Simulation summary

Crystal; Symmetry; Method; Result
Sr3ScHf2As6; C2/m, #12; r²SCAN+rVV10; "Re ε_r at 633 nm wavelength 6.2; absorptive part ε_2 of the complex permittivity for 633 nm light 12"
CsRb2HTe; P4/mmm, #123; HSE06; "calculated min. direct gap 3.27 eV; calculated E_g (with SOC) 2.84 eV; calculated direct band gap with SOC 3.01 eV"
La2RuAg; Amm2, #38; r²SCAN; volume 26.3 Å³ per atom
Rb6H2I3Br; C2/m, #12; r²SCAN+rVV10; "rubidium 4p occupation number per atom 6.0; barycentre of the filled part of the Rb 4p band referenced to the valence band edge E_v -10.38 eV; hydrogen 1s occupation number per atom 1.6; barycentre of the filled part of the H 1s band referenced to the valence band edge E_v -0.12 eV; iodine 5p occupation number per atom 5.7; barycentre of the filled part of the I 5p band referenced to the valence band edge E_v -1.36 eV"